Within r²SCAN, the Σ19 (331)[1-10] symmetric tilt grain boundary in fcc Ir (loaded normal to the GB at 0 K, lateral dimensions fixed, 28-site bicrystal, minimum width 2.7 Å, GB spacing 13 Å, 450 eV cutoff, strain relative to the clean bicrystal length, tension positive) (remark: not fully relaxed) is found to have a normal stress σ at a strain of 12.75% of 22.7 GPa, a normal stress σ at a strain of 13.5% of 20.8 GPa and a normal stress σ at a strain of 15% of 21.0 GPa.

perfect-lattice fcc Cu (0 K tensile loading normal to (-1-15), laterally clamped and unsheared, slip excluded by the minimal cell, tension-positive convention) was studied in RPBE, where its normal stress σ at a strain of 18% equals 16.6 GPa, its normal stress σ at a strain of 21% equals 17.5 GPa, its normal stress σ at a strain of 24% equals 18.1 GPa, its normal stress σ at a strain of 27% equals 18.5 GPa, its normal stress σ at a strain of 30% equals 18.7 GPa and its normal stress σ at a strain of 33% equals 18.7 GPa.

Within RPBE, fcc Al Σ7 (321)[-111] symmetric tilt GB with Pb substituted for Al (52-site bicrystal, 4.9 Å wide at its narrowest, GBs every 14 Å, one Pb atom per 0.30 nm² of GB, strained along the GB normal at 0 K with lateral lattice constants fixed, ε = 0 at the pristine bicrystal length, positive = tensile) is found to have a normal stress σ at a strain of 0% of -2.1 GPa, a normal stress σ at a strain of 3% of 0.5 GPa, a normal stress σ at a strain of 6% of 2.0 GPa, a normal stress σ at a strain of 9% of 2.8 GPa, a normal stress σ at a strain of 12% of 4.4 GPa and a normal stress σ at a strain of 15% of 5.4 GPa.